Computed values

1. an O vacancy near the interface of amorphous Al2O3 on bixbyite In2O3(001), 5.1 Å into the amorphous Al2O3 from interface 2, at a site bonded to 3 Al, Fermi level at the VBM of bixbyite In2O3, against O2 molecules: HSE (remark: one site in one model; not checked against measurements) formation energy, charge state +1 3.10 eV, formation energy, charge state 0 6.79 eV
2. oxygen vacancy near the HfO2/GaN(0001) interface, GaN(0001)/a-HfO2, Ga face, interface 1, distance 0.8 Å into a-HfO2: HISS (remark: one site in one model; a metastable level in HSE06; includes a wider rearrangement of the stack; a lower structure may be missing; the same calculation in HSE06 missed its lab check) (+2/+1) charge transition level above the VBM of GaN 2.42 eV